DFT results

fluorinated rutile SnO2(110) slab with 9.3 surface F per nm², ligand transfer F* + SiHCl(CH3)2 → Cl* + SiHF(CH3)2, which hands Cl to a top Sn atom (originally bonded to 5 O and 1 F), 1.29 nm² cell | r2SCAN+rVV10 (remark: sensitive to the slab's thickness) | new Cl–Sn bond length in the product: 2.31 Å